We ran r²SCAN+rVV10 on the 189Os Mössbauer spectrum of OsC4O4Cl2 [C2/c] and found that its quadrupolar coupling constant at the Os nucleus is -11.30 mm/s, its principal EFG component Vzz at the Os site is -15.9 ×10²¹ V/m² and its EFG asymmetry parameter η at the Os site is 0.20.
We ran r²SCAN on the 189Os Mössbauer spectrum of Li4AlOsO6 [C2] and found that its quadrupolar coupling constant at the Os nucleus is 4.33 mm/s, its principal EFG component Vzz at the Os site is 6.08 ×10²¹ V/m² and its EFG asymmetry parameter η at the Os site is 0.30.
When the 189Os Mössbauer spectrum of OsCl2F3 [P-1] is calculated with r²SCAN+rVV10, the quadrupolar coupling constant at the Os nucleus is -22.22 mm/s, the principal EFG component Vzz at the Os site is -31.2 ×10²¹ V/m² and the EFG asymmetry parameter η at the Os site is 0.36.
When the Mössbauer hyperfine parameters of 189Os in Li2OsBr6 [P-31m] is calculated with r²SCAN+rVV10, the quadrupolar coupling constant at the Os nucleus is -23.11 mm/s, the principal EFG component Vzz at the Os site is -32.5 ×10²¹ V/m² and the EFG asymmetry parameter η at the Os site is 0.95.
We ran r²SCAN on the Mössbauer hyperfine parameters of 189Os in OsSbS [P21/c] and found that its quadrupolar coupling constant at the Os nucleus is -9.69 mm/s, its principal EFG component Vzz at the Os site is -13.6 ×10²¹ V/m² and its EFG asymmetry parameter η at the Os site is 0.05.
When the 189Os Mössbauer spectrum of Ac2AgOsO8 [P-1] is calculated with r²SCAN, the quadrupolar coupling constant at the Os nucleus is 17.69 mm/s, the principal EFG component Vzz at the Os site is 24.8 ×10²¹ V/m² and the EFG asymmetry parameter η at the Os site is 0.40.
When the 189Os Mössbauer spectrum of Rb3OsCl8 [P63mc] is calculated with r²SCAN+rVV10, the quadrupolar coupling constant at the Os nucleus is -3.84 mm/s, the principal EFG component Vzz at the Os site is -5.39 ×10²¹ V/m² and the EFG asymmetry parameter η at the Os site is 0.00.
When the Mössbauer hyperfine parameters of 189Os in NaMg4Os2H13 [P63/mmc] is calculated with r²SCAN, the quadrupolar coupling constant at the Os nucleus is 1.19 mm/s, the principal EFG component Vzz at the Os site is 1.67 ×10²¹ V/m² and the EFG asymmetry parameter η at the Os site is 0.00.
We ran r²SCAN on the 189Os Mössbauer spectrum of Na6OsO6 [R-3] and found that its quadrupolar coupling constant at the Os nucleus is -15.04 mm/s, its principal EFG component Vzz at the Os site is -21.1 ×10²¹ V/m² and its EFG asymmetry parameter η at the Os site is 0.06.
We ran r²SCAN on the Mössbauer hyperfine parameters of 189Os in FeSi-type OsSi and found that its quadrupolar coupling constant at the Os nucleus is 17.51 mm/s, its principal EFG component Vzz at the Os site is 24.6 ×10²¹ V/m² and its EFG asymmetry parameter η at the Os site is 0.00.
We ran r²SCAN on the Mössbauer hyperfine parameters of 189Os in TiOsP [P-62m] and found that its quadrupolar coupling constant at the Os nucleus is 2.26 mm/s, its principal EFG component Vzz at the Os site is 3.17 ×10²¹ V/m² and its EFG asymmetry parameter η at the Os site is 0.34.
We ran r²SCAN on the Mössbauer hyperfine parameters of 189Os in KOsTeO6 [P312] and found that its quadrupolar coupling constant at the Os nucleus is 6.30 mm/s, its principal EFG component Vzz at the Os site is 8.85 ×10²¹ V/m² and its EFG asymmetry parameter η at the Os site is 0.13.
We ran r²SCAN+rVV10 on the Mössbauer hyperfine parameters of 189Os in OsOCl3 [P42/mnm] and found that its quadrupolar coupling constant at the Os nucleus is -33.42 mm/s, its principal EFG component Vzz at the Os site is -46.9 ×10²¹ V/m² and its EFG asymmetry parameter η at the Os site is 0.01.
We ran r²SCAN on the Mössbauer hyperfine parameters of 189Os in Cs2U3OsO12 [R-3m] and found that its quadrupolar coupling constant at the Os nucleus is 0.87 mm/s, its principal EFG component Vzz at the Os site is 1.22 ×10²¹ V/m² and its EFG asymmetry parameter η at the Os site is 0.62.
We ran r²SCAN+rVV10 on the Mössbauer hyperfine parameters of 189Os in OsICl6 [C2/m] and found that its quadrupolar coupling constant at the Os nucleus is 19.33 mm/s, its principal EFG component Vzz at the Os site is 27.1 ×10²¹ V/m² and its EFG asymmetry parameter η at the Os site is 0.02.